encounter complex for gas-phase conversion of Ta(CH<sub>3</sub>)Cl<sub>4</sub> and Al(CH<sub>3</sub>)<sub>3</sub> into Ta(CH<sub>3</sub>)<sub>2</sub>Cl<sub>3</sub> and Al(CH<sub>3</sub>)<sub>2</sub>Cl by ligand exchange, singlet state / ωB97X-D3(BJ) / Ta-Cl distance (bond that the reaction breaks): 2.37 Å / Ta-Cl Mayer bond order (bond that the reaction breaks): 0.92 / Al-C distance (bond that the reaction breaks): 1.97 Å / Al-C Mayer bond order (bond that the reaction breaks): 1.04 / Ta-C distance (bond that the reaction forms): 4.04 Å / Ta-C Mayer bond order (bond that the reaction forms): 0.02
the reactant complex of the gas-phase protolysis TaCl5 + PH3 → Ta(PH2)Cl4 + HCl, singlet / ωB97X-D3(BJ) / Ta-Cl distance (bond that the reaction breaks): 2.32 Å / Ta-Cl Mayer bond order (bond that the reaction breaks): 1.12 / H-P distance (bond that the reaction breaks): 1.41 Å / H-P Mayer bond order (bond that the reaction breaks): 0.95 / Ta-P distance (bond that the reaction forms): 2.66 Å / Ta-P Mayer bond order (bond that the reaction forms): 0.59
intermediate in the gas-phase ligand metathesis TaHCl<sub>4</sub> + BH<sub>3</sub> → TaH<sub>2</sub>Cl<sub>3</sub> + BH<sub>2</sub>Cl, singlet state, old and new bonds both present / ωB97X-D3(BJ) / Ta-Cl distance (bond that the reaction breaks): 2.68 Å / Ta-Cl Mayer bond order (bond that the reaction breaks): 0.39 / B-H distance (bond that the reaction breaks): 1.27 Å / B-H Mayer bond order (bond that the reaction breaks): 0.61 / Ta-H distance (bond that the reaction forms): 1.99 Å / Ta-H Mayer bond order (bond that the reaction forms): 0.33
the product complex of the gas-phase ligand exchange Ta(CH3)2Cl3 + Al(CH3)3 → Ta(CH3)3Cl2 + Al(CH3)2Cl, singlet / ωB97X-D3(BJ) / Ta-Cl distance (bond that the reaction breaks): 2.62 Å / Ta-Cl Mayer bond order (bond that the reaction breaks): 0.48 / Al-C distance (bond that the reaction breaks): 3.77 Å / Al-C Mayer bond order (bond that the reaction breaks): 0.00 / Ta-C distance (bond that the reaction forms): 2.17 Å / Ta-C Mayer bond order (bond that the reaction forms): 1.13